Computed values

According to r²SCAN, cubic LiY3C (Pm-3m, cubic) has a net magnetization of 0.00 Bohr magnetons per atom. According to r²SCAN+D4, the (0001) surface of Pt5Te6 (P-31c) has a workfunction of 4.70 eV.